DFT results

An O atom (in HO2; bonded to H and O; donating an H bond to O) of reacted O2 (turned into HO2 (with H from the slab, on C)) on α-cristobalite SiO2(101) with 4.9 OCH3 per nm² (coverage 0.61 per nm²) was studied in r2SCAN ΔSCF on r2SCAN+rVV10 geometries (remark: its lab check passed, but had no case like this; other products may be lower; less sure, as electrons probably drifted into a level that the hole pulls down), where its O 1s binding energy (referenced to the vacuum level of the adsorbate-free surface, calibrated to one measured line) equals 538.20 eV, its O 1s BE shift from the substrate signal equals 1.35 eV and its ΔBE_final(O 1s) vs. substrate peak equals 0.09 eV. Within r2SCAN ΔSCF on r2SCAN+rVV10 geometries, a surface O atom (bonded to H and Hf, and to Si of the adsorbate; donating an H bond to O; 0.2 Å above the adsorbate-free surface's top heavy atom) beside intact adsorbed SiI4 on hydroxylated monoclinic HfO2(-111) surface (2.3 terminal OH/nm², 2.3 bridging OH/nm²) (areal coverage of 0.76 per square nanometer) (remark: its lab check passed, but had no case like this; partly dissociated, with a bond stretched by over 18%; at best metastable, as a reacted form is lower) is found to have an O 1s binding energy (referenced to the vacuum level of the adsorbate-free surface, calibrated to one measured line) of 537.75 eV, an O 1s BE shift from the substrate signal of 2.55 eV, an initial-state contribution to the substrate-referenced oxygen 1s binding-energy shift of 1.80 eV and a ΔBE_final(O 1s) vs. substrate peak of 0.75 eV. Within HSE06 ΔSCF on r2SCAN+rVV10 geometries, an O atom (in C4H11O3P; bonded to P, and to Si of the surface) of reacted BuPO3H2 (bonded to the surface, from which Cl came loose) on Cl-covered Si(100)-p(2×1) with all dimers doubly occupied (one Cl per dimer Si) (areal coverage of 0.42 per square nanometer) (remark: its lab check passed, but had no case like this; other products may be lower) is found to have an O 1s binding energy (referenced to the vacuum level of the adsorbate-free surface, calibrated to one measured line) of 538.54 eV. Within PBEsol ΔSCF on r2SCAN+rVV10 geometries, a surface O atom (bonded to 3 La, and to Si of the adsorbate; 0.4 Å above the adsorbate-free surface's top heavy atom) beside reacted SiMe3Cl (split into C3H9Si (on O) and Cl (on La)) on clean (0001) surface of hexagonal La2O3 (areal coverage of 0.83 per square nanometer) (remark: its lab check passed, but had no case like this; other products may be lower; a little less sure, as it converged slowly) is found to have an O 1s binding energy (referenced to the vacuum level of the adsorbate-free surface, calibrated to one measured line) of 535.31 eV.